{"formula": "the aqueous cleavage of the Si-N bond of Si(NH2)2(OH)-NHSiH3 (a cluster model of silicon nitride) by H3PO4", "case": "3 further explicit waters, etchant at 1 mol/L, an alternative to the lowest path found, associative path", "xc": "ωB97M-V/C-PCM//B3LYP-D4", "remark": "this method missed its lab check; ωB97M-V's Si-N barriers are far below those from measured etch rates", "maximum Gibbs energy rise from the reactants or any minimum to a later transition state at 25 °C [kJ/mol]": 77.3}